Computed values

triclinic K11In6Bi9 (space group P-1) was studied in r²SCAN+rVV10, where its elongation of the Wulff shape equals 1.2, its flatness of the equilibrium crystal shape equals 1.02, its fractional area of the dominant set of symmetry-equivalent faces on the Wulff polyhedron equals 23 %, its Wulff-averaged surface energy equals 0.39 J m⁻² and its E_form (5 nm NP) equals -0.360 eV atom⁻¹. tetragonal Ga3(BN4O12)(NO2)4(NO3)12 (space group I-4) was studied in HSE06+D3, where its volume per atom equals 13.1 Å^3/atom. cubic GeSi7 (space group P-43m) was studied in DD-r²SCANH with spin-orbit coupling, where its calculated E_gap equals 0.91 eV. the (011) orthorhombic Pb23MgO24 surface (space group Amm2) was studied in r²SCAN+rVV10, where its surface energy equals 0.46 J m⁻².